Task: estimate the LDA result for neutral antisite Ta on the Ti sublattice (Ta_{Ti}) (next to 8 Al and 4 Ti) in Al₅TaTi₄ [P2/m, no. 10] (30-atom cell, chemical potentials of the pure elements) (remark: doubtful: it includes the strain energy of another functional's geometry).
Answer: E_f 0.35 eV